Computed values

Bi1 Ge1 Sb1 Te4, 2D sheet, in-plane uniaxial ε = +2%, ⊥ shortest lattice translation by LDA (remark: doubtful) -> CBM depth below vacuum 5.4 eV
Ge2 P3 Si1, 2D sheet by HSE06@PBE -> CBM depth below vacuum 3.7 eV
Cl1 In1 O1, 2D sheet by r²SCAN -> CBM depth below vacuum 4.7 eV
Bi1 Br6 In1, 2D sheet, biaxial in-plane strain ε = +2.4% by HSE06 -> CBM depth below vacuum 3.8 eV